Relaxed structures from a DFT study of Fe on Si's site at the 90° Shockley partial in Si (Fd-3m)

They can include metastable forms and reference structures, such as a clean host or a free molecule. Learned potentials proposed many of the starting structures, and made any amorphous part.

The defect in the dipole's cell (FeSi575, net moment 2 μB), relaxed in r2SCAN:
576
Lattice="18.8433 -18.9121 -0.0004 21.0148 18.9121 -0.0003 0 0 15.3992" pbc="T T T"
Si 16.46 -12.984 0.041
Si 23.083 -12.99 0.047
Si 18.674 -12.198 0.038
Si 25.256 -12.155 0.042
Si 11.934 -9.841 0.026
Si 18.642 -9.837 -0.001
Si 7.473 -6.651 0.047
Si 9.705 -5.783 0.045
Si 30.738 3.394 0.037
Si 30.726 5.807 0.028
Si 32.955 6.674 0.039
Si 26.26 9.048 0.001
Si 21.787 9.85 -0.001
Si 28.495 9.862 0.026
Si 15.16 12.179 0.038
Si 21.75 12.211 0.037
Si 17.337 13.004 0.038
Si 23.966 12.998 0.046
Si 21.004 -16.151 0.098
Si 16.56 -15.344 0.078
Si 9.695 -3.368 0.067
Si 31.819 -2.906 0.086
Si 5.062 -2.747 0.106
Si 35.365 2.766 0.083
Si 8.648 2.897 0.13
Si 4.338 3.569 0.101
Si 17.233 15.355 0.09
Si 23.865 15.358 0.088
Si 19.411 16.162 0.093
Si 37.946 -0.39 0.168
Si 2.472 0.403 0.186
Si 35.693 0.409 0.212
Si 4.731 -0.392 0.257
Si 31.471 -0.615 0.373
Si 9.088 0.618 0.534
Si 29.291 -0.481 1.291
Si 11.361 0.629 1.426
Si 15.758 -0.392 1.697
Si 13.153 -3.469 1.826
Si 19.922 -3.535 1.842
Si 26.457 -3.546 1.829
Si 15.456 -2.737 1.825
Si 22.166 -2.732 1.845
Si 22.534 -0.393 1.815
Si 18.025 0.396 1.764
Si 24.863 0.371 1.821
Si 18.298 2.746 1.822
Si 25.025 2.73 1.846
Si 11.777 2.911 1.787
Si 27.324 3.438 1.848
Si 20.537 3.547 1.837
Si 13.992 3.599 1.807
Si 14.053 5.939 1.847
Si 15.299 -9.831 1.926
Si 21.951 -9.838 1.923
Si 28.518 -9.795 1.873
Si 17.53 -9.049 1.919
Si 24.148 -9.027 1.916
Si 30.724 -6.765 1.874
Si 17.567 -6.685 1.88
Si 24.175 -6.678 1.88
Si 19.802 -5.895 1.877
Si 26.381 -5.896 1.86
Si 13.088 -5.849 1.879
Si 28.643 -2.745 1.889
Si 27.362 5.837 1.884
Si 20.638 5.907 1.871
Si 29.605 6.637 1.945
Si 16.259 6.708 1.869
Si 22.873 6.694 1.881
Si 9.686 6.8 1.865
Si 29.613 9.04 1.949
Si 16.278 9.053 1.908
Si 22.901 9.058 1.918
Si 11.897 9.825 1.873
Si 25.133 9.842 1.928
Si 18.475 9.856 1.917
Si 17.69 -16.14 2.015
Si 19.889 -15.348 2.015
Si 13.098 -13.008 1.968
Si 19.787 -12.991 1.97
Si 15.323 -12.202 1.96
Si 21.985 -12.195 1.965
Si 10.817 -9.019 1.952
Si 10.829 -6.615 1.957
Si 32.903 -5.961 1.969
Si 6.317 -5.885 1.979
Si 32.831 -3.627 2.043
Si 6.242 -3.512 2.018
Si 34.972 -2.755 2.023
Si 8.464 -2.647 2.029
Si 31.97 2.676 1.988
Si 5.437 2.769 2.037
Si 34.188 3.532 1.993
Si 7.567 3.66 2.042
Si 7.507 5.992 1.972
Si 18.435 12.21 1.958
Si 25.106 12.215 1.964
Si 20.634 13.004 1.967
Si 20.526 15.36 2.011
Si 22.724 16.152 2.02
Si 1.399 -0.4 2.105
Si 39.002 0.41 2.097
Si 34.634 -0.404 2.163
Si 5.801 0.421 2.207
Si 32.364 0.337 2.287
Si 8.083 -0.31 2.393
Si 12.381 -0.302 3.42
Fe 28.501 0.134 3.372
Si 14.677 0.409 3.595
Si 12.028 -2.643 3.742
Si 19.108 -0.399 3.691
Si 26.058 -0.443 3.743
Si 21.373 0.403 3.698
Si 28.49 2.525 3.717
Si 15.003 2.753 3.722
Si 17.227 3.541 3.748
Si 10.774 3.759 3.738
Si 18.638 -9.841 3.849
Si 25.222 -9.827 3.844
Si 27.417 -9.05 3.8
Si 14.173 -9.041 3.847
Si 20.854 -9.049 3.843
Si 14.202 -6.661 3.809
Si 20.889 -6.69 3.806
Si 27.413 -6.729 3.788
Si 29.623 -6.038 3.79
Si 16.457 -5.897 3.799
Si 23.105 -5.889 3.803
Si 29.617 -3.727 3.781
Si 16.559 -3.534 3.755
Si 23.222 -3.534 3.775
Si 18.823 -2.748 3.757
Si 25.449 -2.745 3.768
Si 21.63 2.756 3.755
Si 23.896 3.535 3.76
Si 17.327 5.899 3.787
Si 23.983 5.9 3.799
Si 10.78 6.064 3.778
Si 12.997 6.746 3.775
Si 19.543 6.699 3.798
Si 26.238 6.662 3.803
Si 26.261 9.048 3.846
Si 12.997 9.068 3.796
Si 19.571 9.058 3.836
Si 15.193 9.844 3.837
Si 21.787 9.849 3.845
Si 21.003 -16.152 3.948
Si 16.547 -15.349 3.931
Si 16.453 -12.988 3.892
Si 23.081 -12.993 3.896
Si 18.669 -12.202 3.888
Si 25.254 -12.161 3.891
Si 11.935 -9.839 3.876
Si 7.475 -6.654 3.897
Si 9.706 -5.785 3.894
Si 9.696 -3.368 3.917
Si 31.702 -2.785 3.936
Si 35.348 2.76 3.939
Si 30.745 3.408 3.88
Si 30.73 5.816 3.874
Si 32.958 6.676 3.887
Si 28.496 9.858 3.876
Si 15.156 12.179 3.882
Si 21.751 12.21 3.885
Si 17.332 13.006 3.887
Si 23.966 12.997 3.894
Si 17.228 15.359 3.936
Si 23.866 15.358 3.937
Si 19.406 16.163 3.942
Si 5.062 -2.748 3.955
Si 37.924 -0.393 4.029
Si 2.472 0.402 4.037
Si 8.648 2.897 3.98
Si 4.338 3.566 3.951
Si 30.976 -0.508 4.085
Si 4.732 -0.392 4.107
Si 35.66 0.403 4.083
Si 9.092 0.619 4.384
Si 11.364 0.63 5.275
Si 28.635 -0.666 5.409
Si 15.756 -0.392 5.545
Si 24.723 0.373 5.548
Si 22.446 -0.392 5.614
Si 18.023 0.396 5.608
Si 11.779 2.912 5.636
Si 27.314 3.427 5.625
Si 28.517 -9.798 5.722
Si 30.726 -6.783 5.717
Si 17.56 -6.691 5.729
Si 24.147 -6.715 5.735
Si 26.353 -5.968 5.724
Si 13.086 -5.85 5.729
Si 19.793 -5.901 5.725
Si 26.401 -3.64 5.7
Si 13.152 -3.469 5.675
Si 19.904 -3.541 5.688
Si 28.619 -2.975 5.734
Si 15.455 -2.737 5.673
Si 22.141 -2.738 5.684
Si 18.295 2.746 5.668
Si 25.004 2.724 5.671
Si 20.534 3.547 5.68
Si 13.994 3.599 5.655
Si 27.355 5.828 5.709
Si 14.054 5.939 5.695
Si 20.637 5.907 5.718
Si 16.26 6.707 5.716
Si 22.871 6.695 5.725
Si 9.685 6.798 5.715
Si 11.899 9.812 5.72
Si 13.083 -13.019 5.82
Si 19.781 -12.998 5.819
Si 15.312 -12.212 5.811
Si 21.978 -12.206 5.815
Si 21.939 -9.854 5.774
Si 15.292 -9.839 5.777
Si 17.524 -9.055 5.769
Si 24.134 -9.055 5.768
Si 10.815 -9.023 5.803
Si 10.828 -6.617 5.807
Si 6.317 -5.886 5.827
Si 32.889 -5.942 5.793
Si 32.807 -3.597 5.838
Si 31.929 2.663 5.839
Si 34.16 3.518 5.85
Si 7.507 5.99 5.822
Si 29.601 6.626 5.793
Si 29.611 9.033 5.801
Si 16.278 9.052 5.754
Si 22.9 9.059 5.765
Si 25.132 9.843 5.773
Si 18.475 9.856 5.764
Si 18.434 12.211 5.805
Si 25.106 12.215 5.812
Si 20.633 13.002 5.814
Si 17.687 -16.144 5.863
Si 19.885 -15.353 5.864
Si 6.243 -3.513 5.866
Si 34.954 -2.751 5.857
Si 8.465 -2.647 5.878
Si 39 0.408 5.943
Si 5.438 2.768 5.886
Si 7.567 3.658 5.893
Si 20.525 15.359 5.857
Si 22.723 16.151 5.868
Si 1.398 -0.402 5.954
Si 34.471 -0.422 5.961
Si 32.102 0.285 6.039
Si 5.803 0.421 6.056
Si 8.086 -0.31 6.242
Si 12.382 -0.301 7.271
Si 27.895 0.332 7.407
Si 14.678 0.41 7.445
Si 19.097 -0.398 7.541
Si 25.649 -0.411 7.527
Si 21.357 0.406 7.544
Si 27.42 -6.75 7.649
Si 29.641 -6.084 7.649
Si 16.453 -5.9 7.649
Si 16.555 -3.536 7.605
Si 23.184 -3.545 7.62
Si 25.401 -2.763 7.609
Si 18.818 -2.749 7.608
Si 12.028 -2.643 7.592
Si 28.376 2.664 7.596
Si 15.002 2.755 7.573
Si 21.622 2.757 7.601
Si 17.227 3.54 7.596
Si 23.888 3.537 7.596
Si 10.776 3.759 7.588
Si 17.327 5.897 7.635
Si 23.979 5.902 7.643
Si 10.781 6.064 7.628
Si 12.999 6.743 7.627
Si 19.542 6.698 7.646
Si 26.236 6.659 7.641
Si 12.999 9.063 7.647
Si 16.448 -12.993 7.74
Si 23.08 -12.997 7.747
Si 18.664 -12.207 7.737
Si 25.253 -12.167 7.742
Si 11.928 -9.848 7.727
Si 18.633 -9.847 7.699
Si 25.222 -9.835 7.697
Si 20.847 -9.056 7.693
Si 27.42 -9.066 7.657
Si 14.168 -9.047 7.697
Si 7.474 -6.654 7.747
Si 14.198 -6.665 7.659
Si 20.875 -6.698 7.657
Si 23.087 -5.9 7.654
Si 9.705 -5.785 7.744
Si 29.654 -3.786 7.659
Si 30.717 3.376 7.745
Si 30.712 5.795 7.733
Si 32.944 6.664 7.74
Si 26.259 9.047 7.689
Si 19.57 9.058 7.684
Si 21.786 9.849 7.693
Si 15.191 9.851 7.677
Si 28.495 9.858 7.724
Si 15.15 12.19 7.712
Si 21.75 12.209 7.732
Si 17.329 13.008 7.731
Si 23.966 12.996 7.741
Si 21.003 -16.154 7.796
Si 16.542 -15.354 7.777
Si 9.696 -3.368 7.767
Si 31.764 -2.876 7.812
Si 5.064 -2.749 7.803
Si 37.881 -0.397 7.843
Si 35.341 2.756 7.78
Si 8.65 2.896 7.83
Si 4.337 3.564 7.8
Si 17.221 15.362 7.775
Si 23.867 15.356 7.783
Si 19.4 16.163 7.782
Si 2.476 0.401 7.881
Si 35.59 0.389 7.87
Si 4.735 -0.393 7.955
Si 31.27 -0.598 8.148
Si 9.094 0.618 8.235
Si 29.046 -0.642 9.141
Si 11.368 0.63 9.127
Si 15.756 -0.392 9.396
Si 26.42 -3.603 9.534
Si 13.152 -3.469 9.526
Si 19.895 -3.543 9.541
Si 28.631 -2.914 9.531
Si 15.454 -2.737 9.524
Si 22.128 -2.739 9.541
Si 22.383 -0.388 9.491
Si 18.021 0.397 9.462
Si 24.624 0.412 9.466
Si 18.294 2.747 9.519
Si 24.967 2.755 9.533
Si 11.78 2.912 9.488
Si 20.532 3.549 9.53
Si 27.266 3.498 9.527
Si 13.995 3.601 9.509
Si 15.293 -9.837 9.627
Si 21.942 -9.85 9.623
Si 28.521 -9.806 9.578
Si 17.524 -9.055 9.619
Si 24.138 -9.046 9.617
Si 30.74 -6.8 9.582
Si 17.556 -6.691 9.581
Si 24.157 -6.703 9.581
Si 19.788 -5.902 9.577
Si 26.363 -5.939 9.564
Si 13.086 -5.85 9.579
Si 14.053 5.942 9.55
Si 20.636 5.908 9.567
Si 27.335 5.874 9.578
Si 29.595 6.634 9.648
Si 16.261 6.707 9.564
Si 22.87 6.696 9.574
Si 9.687 6.792 9.568
Si 16.277 9.053 9.597
Si 22.899 9.06 9.613
Si 11.905 9.799 9.579
Si 25.131 9.843 9.62
Si 18.476 9.854 9.613
Si 18.433 12.21 9.65
Si 17.686 -16.144 9.707
Si 19.885 -15.353 9.711
Si 13.089 -13.013 9.669
Si 19.782 -12.997 9.668
Si 15.316 -12.208 9.66
Si 21.98 -12.204 9.665
Si 10.814 -9.021 9.653
Si 10.828 -6.616 9.657
Si 32.913 -5.978 9.656
Si 6.316 -5.885 9.677
Si 32.855 -3.646 9.717
Si 6.242 -3.513 9.716
Si 34.982 -2.756 9.719
Si 8.465 -2.647 9.728
Si 31.954 2.666 9.698
Si 5.437 2.766 9.736
Si 34.176 3.527 9.697
Si 7.567 3.656 9.743
Si 7.508 5.987 9.673
Si 29.61 9.039 9.651
Si 25.105 12.215 9.659
Si 20.633 13.002 9.661
Si 20.524 15.359 9.7
Si 22.723 16.149 9.712
Si 1.387 -0.403 9.785
Si 38.984 0.405 9.762
Si 34.596 -0.41 9.86
Si 5.802 0.42 9.905
Si 32.313 0.321 10.004
Si 8.085 -0.31 10.092
Si 12.386 -0.301 11.124
Si 28.043 0.324 11.11
Si 25.756 -0.397 11.328
Si 14.686 0.408 11.302
Si 25.423 -2.741 11.447
Si 12.03 -2.642 11.443
Si 19.083 -0.397 11.406
Si 21.332 0.412 11.423
Si 28.402 2.664 11.429
Si 15.006 2.753 11.425
Si 10.776 3.757 11.44
Si 18.638 -9.84 11.549
Si 25.224 -9.829 11.546
Si 27.42 -9.054 11.503
Si 14.17 -9.044 11.547
Si 20.853 -9.049 11.543
Si 14.199 -6.663 11.509
Si 20.884 -6.69 11.506
Si 27.423 -6.735 11.491
Si 29.64 -6.053 11.491
Si 16.453 -5.899 11.501
Si 23.098 -5.888 11.5
Si 29.652 -3.75 11.472
Si 16.554 -3.536 11.458
Si 23.202 -3.532 11.466
Si 18.815 -2.748 11.463
Si 21.612 2.762 11.459
Si 17.23 3.542 11.45
Si 23.872 3.552 11.465
Si 17.328 5.901 11.487
Si 23.972 5.914 11.501
Si 10.781 6.062 11.482
Si 12.998 6.747 11.484
Si 19.545 6.697 11.5
Si 26.223 6.687 11.506
Si 12.998 9.069 11.512
Si 19.571 9.057 11.535
Si 26.254 9.064 11.546
Si 15.2 9.832 11.532
Si 21.787 9.846 11.546
Si 21.002 -16.154 11.644
Si 16.556 -15.345 11.627
Si 16.457 -12.985 11.59
Si 23.081 -12.995 11.596
Si 18.671 -12.2 11.587
Si 25.254 -12.162 11.591
Si 11.931 -9.843 11.576
Si 7.474 -6.65 11.597
Si 9.706 -5.783 11.594
Si 9.697 -3.367 11.617
Si 35.36 2.765 11.632
Si 30.732 3.39 11.591
Si 4.336 3.565 11.649
Si 30.72 5.805 11.582
Si 32.951 6.671 11.589
Si 28.494 9.863 11.576
Si 15.169 12.162 11.571
Si 21.749 12.208 11.583
Si 17.34 13.001 11.585
Si 23.965 12.994 11.592
Si 17.244 15.353 11.631
Si 23.863 15.356 11.633
Si 19.419 16.161 11.636
Si 31.781 -2.889 11.656
Si 5.06 -2.749 11.653
Si 37.947 -0.392 11.707
Si 2.463 0.399 11.723
Si 35.698 0.409 11.746
Si 8.649 2.896 11.681
Si 4.726 -0.393 11.8
Si 31.336 -0.606 12.007
Si 9.092 0.618 12.084
Si 29.082 -0.605 12.938
Si 11.364 0.628 12.976
Si 15.762 -0.392 13.258
Si 22.44 -0.384 13.33
Si 18.031 0.397 13.334
Si 24.706 0.407 13.289
Si 11.78 2.91 13.338
Si 28.519 -9.795 13.427
Si 30.725 -6.753 13.442
Si 17.563 -6.687 13.43
Si 24.167 -6.691 13.428
Si 19.796 -5.896 13.426
Si 26.372 -5.919 13.409
Si 13.088 -5.849 13.43
Si 26.443 -3.581 13.374
Si 13.154 -3.468 13.378
Si 19.908 -3.537 13.39
Si 28.653 -2.873 13.365
Si 15.456 -2.737 13.378
Si 22.145 -2.732 13.388
Si 18.296 2.747 13.376
Si 24.987 2.754 13.377
Si 20.535 3.546 13.395
Si 27.282 3.497 13.362
Si 13.995 3.598 13.358
Si 14.056 5.937 13.4
Si 20.637 5.907 13.425
Si 27.342 5.874 13.42
Si 16.261 6.707 13.419
Si 22.872 6.693 13.438
Si 9.686 6.8 13.417
Si 11.895 9.833 13.436
Si 13.098 -13.005 13.518
Si 19.787 -12.992 13.518
Si 15.324 -12.201 13.51
Si 21.984 -12.197 13.514
Si 15.298 -9.831 13.476
Si 21.948 -9.843 13.472
Si 10.816 -9.018 13.503
Si 17.529 -9.049 13.469
Si 24.144 -9.036 13.465
Si 10.829 -6.614 13.507
Si 32.921 -5.993 13.502
Si 6.315 -5.884 13.527
Si 31.971 2.678 13.544
Si 34.19 3.537 13.546
Si 7.507 5.992 13.523
Si 29.6 6.639 13.496
Si 29.612 9.042 13.5
Si 16.28 9.052 13.458
Si 22.899 9.059 13.47
Si 25.131 9.844 13.481
Si 18.478 9.854 13.466
Si 18.437 12.208 13.507
Si 25.104 12.217 13.515
Si 20.636 13.002 13.515
Si 17.695 -16.14 13.56
Si 19.892 -15.348 13.562
Si 32.874 -3.671 13.552
Si 6.24 -3.512 13.566
Si 34.995 -2.759 13.563
Si 8.463 -2.647 13.577
Si 1.405 -0.401 13.649
Si 39.012 0.411 13.634
Si 5.435 2.768 13.585
Si 7.566 3.659 13.592
Si 20.528 15.358 13.559
Si 22.726 16.15 13.568
Si 34.656 -0.406 13.691
Si 32.4 0.343 13.819
Si 5.795 0.42 13.753
Si 8.08 -0.31 13.94
Si 28.088 0.341 14.916
Si 12.379 -0.302 14.973
Si 14.674 0.409 15.149
Si 25.809 -0.39 15.187
Si 27.426 -6.716 15.34
Si 23.105 -5.881 15.349
Si 16.564 -3.533 15.309
Si 23.218 -3.524 15.314
Si 18.83 -2.746 15.314
Si 25.441 -2.729 15.29
Si 12.027 -2.643 15.293
Si 19.133 -0.398 15.264
Si 21.413 0.4 15.289
Si 28.41 2.678 15.27
Si 15.003 2.752 15.275
Si 21.635 2.754 15.314
Si 17.226 3.542 15.301
Si 23.9 3.527 15.326
Si 10.774 3.758 15.288
Si 17.327 5.899 15.34
Si 10.78 6.064 15.329
Si 12.998 6.747 15.328
Si 25.228 -9.819 15.395
Si 14.173 -9.041 15.397
Si 20.857 -9.044 15.392
Si 27.424 -9.039 15.353
Si 14.203 -6.66 15.359
Si 20.891 -6.686 15.355
Si 29.626 -5.983 15.359
Si 16.459 -5.896 15.35
Si 29.643 -3.652 15.352
Si 23.985 5.895 15.357
Si 19.543 6.699 15.351
Si 26.239 6.661 15.365
Si 12.998 9.069 15.352
Si 19.571 9.058 15.388
Si 15.195 9.844 15.389
